First-principles data

compound & method & remark & rate per path of exchange with a surface atom (25 °C) [s⁻¹] & rate per path of exchange with a surface atom (100 °C) [s⁻¹] & rate per path of exchange with a surface atom (250 °C) [s⁻¹] & rate per path of exchange with a surface atom (400 °C) [s⁻¹] \\
\hline
single Mo adatom on Ru(0001) with Pb in a quarter of its top layer & transition-state theory on r2SCAN+rVV10 with PBEsol's prefactor & not checked against measurements; the adatom is metastable, as it's lower once it enters or rearranges the surface; the program warned about an electronic state; the slab's magnetism may be an artefact; the added element's arrangement is assumed; the prefactor is assumed, and may be tenfold off & 4.5e-14 & 7.4e-09 & 0.0065 & 13 \\
single Ru adatom on Ta(110) with Pd in a quarter of its top layer & transition-state theory on PBEsol with r2SCAN+rVV10's prefactor & not checked against measurements; the added element's arrangement is assumed; the prefactor is assumed, and may be tenfold off & 0.0011 & 1.3 & 4300 & 380000 \\
Mo/Cu(110) (single adatom, 1.5% biaxial compression) & transition-state theory on r2SCAN+rVV10 & not checked against measurements; the adatom is metastable, as it's lower once it enters or rearranges the surface; functionals disagree on its spin; the prefactor is assumed, and may be tenfold off & 1.2e+09 & 5.1e+09 & 2.6e+10 & 6.6e+10 \\
single Ru adatom on Mo(110) with Co in a quarter of its top layer & transition-state theory on r2SCAN+rVV10 with PBEsol's prefactor & not checked against measurements; the added element's arrangement is assumed; the prefactor is assumed, and may be tenfold off & 1.6e-11 & 7.1e-07 & 0.14 & 130 \\
single Mo adatom on W(110) with Pb in a quarter of its top layer & transition-state theory on PBEsol with r2SCAN+rVV10's prefactor & not checked against measurements; the adatom is metastable, as it's lower once it enters or rearranges the surface; the added element's arrangement is assumed; the prefactor is assumed, and may be tenfold off & 3.5e-17 & 2.8e-11 & 0.00015 & 0.79 \\
single Ir adatom on Ir(111) with 25% of the surface-layer atoms replaced by Ga & transition-state theory on PBEsol with r2SCAN+rVV10's prefactor & not checked against measurements; the added element's arrangement is assumed; the prefactor is assumed, and may be tenfold off & 40 & 6200 & 1.9e+06 & 4.6e+07 \\
single Ru adatom on Co(0001) with Sb in a quarter of its top layer & transition-state theory on r2SCAN+rVV10 with RPBE's prefactor & not checked against measurements; the adatom is metastable, as it's lower once it enters or rearranges the surface; the added element's arrangement is assumed; the prefactor is assumed, and may be tenfold off & 0.00082 & 0.96 & 3000 & 260000 \\
single Rh adatom on Rh(111) with 25% of the surface-layer atoms replaced by Bi & transition-state theory on PBEsol & not checked against measurements; the added element's arrangement is assumed; the prefactor is assumed, and may be tenfold off & 0.31 & 99 & 71000 & 2.7e+06 \\